Calculated properties

Task: estimate the r2SCAN result for a neutral K monovacancy in As2Au3KNa2 [R-3m, rhombohedral] (32-atom host supercell).
Answer: calculated largest energy gap near the Fermi level 0.512 eV and calculated ε(lowest unoccupied) − ε(highest occupied) 0.000 eV

Task: estimate the PBEsol result for a neutral Co vacancy in CoPt4 [I4/mmm] (25-atom cell).
Answer: D(E) averaged from about 0.4 eV below to about 0.4 eV above E_F 1.290 states/eV per atom, spin polarization near E_F -11.56 %, net spin magnetisation per cell 12.08 μ_B and largest local magnetic moment (spin contribution) 1.974 μ_B